Simulation summary

crystal & symmetry & system & method & remark & mean electron effective mass [m_e] & experimental value \\
\hline
CsO$_2$Cl & Cmcm, no. 63 & (100)-plane biaxial strain: +3% & GLLB-SC & doubtful: the differences between the cells may be largely numerical noise or rounding & 1.20 & - \\
Pb$_4$Cd$_2$I$_{11}$Br & Pm, no. 6 & - & LDA & doubtful & 0.69 & - \\
Mo$_2$PbCaO$_8$ & I-4, no. 82 & - & LDA & - & 1.97 & - \\
C$_3$H$_3$BrN$_2$O$_3$ & P2$_1$/m, no. 11 & (100)-plane biaxial strain: +0.5% & rVV10 & - & 4.06 & - \\
C6I6 & P21/c & -1.5% biaxial strain in the (001) plane & r²SCAN+D3(BJ)-ATM & - & 0.63 & - \\
AuPO2 & Pm & - & PBEsol+D3 & - & 0.90 & - \\
GaAlFe$_2$K$_2$H$_{12}$ & C2, no. 5 & - & PBEsol & - & 1.32 & - \\
HgK$_2$SiTe$_4$ & I-42m, no. 121 & +0.75% uniaxial strain parallel to [001] & HSE06 & - & 0.35 & - \\
ZnPbTe$_2$ & R3m, no. 160 & (0001)-plane biaxial strain: -2% & r²SCAN+D3(BJ) & - & 0.34 & - \\
BeCd$_5$S$_5$Se & Cm, no. 8 & - & GLLB-SC & - & 0.19 & - \\
GeZr$_3$O$_8$ & P-4m2, no. 115 & - & PBEsol & - & 0.35 & - \\
SrPS$_4$ & P-1, no. 2 & - & TASK & doubtful & 1.90 & - \\
C20H8S2 & P21/c & at 1.5 GPa & LDA & doubtful: the result may have an error that comes from the set-up or the analysis & 7.50 & - \\
SrO$_2$ & I4/mmm, no. 139 & under an applied pressure of 9 GPa & LDA & - & 0.54 & - \\
C$_4$Te$_6$ & P2$_1$/c, no. 14 & - & HSE06+D3(BJ) & - & 0.60 & - \\
KClF6 & R-3m & +1.6% biaxial strain in the (11-20) plane & HSE06 & doubtful: two programs disagree under PBEsol & 1.81 & - \\
Ga$_4$BaO$_7$ & Pmn2$_1$, no. 31 & (001)-plane biaxial strain: -0.5% & r2SCAN & - & 0.35 & - \\
cotunnite-type CdF$_2$ & - & (010)-plane biaxial strain: +1% & BLYP & - & 0.34 & unstrained CdF2 (Fm-3m): electron mass = 0.4 m_e \\
SO$_2$ & Aea2, no. 41 & under an applied pressure of 1 GPa & PBEsol+D3 & - & 1.61 & - \\
GaInS$_3$ & P6$_1$, no. 169 & -1.5% uniaxial strain parallel to [0001] & PBEsol & - & 0.21 & - \\
C$_7$H$_5$Bi & Pc, no. 7 & - & r²SCAN+rVV10 & - & 0.84 & - \\
Hf$_2$Sr$_3$S$_7$ & I4/mmm, no. 139 & - & r2SCAN & - & 0.27 & - \\
1T-PtS2 & P-3m1 & +2.25% shear strain between [11-20] and [0001] & optB86b-vdW & doubtful & 0.29 & - \\
TiAgBaNaS$_4$ & I-4, no. 82 & - & SCAN+rVV10 & - & 1.27 & - \\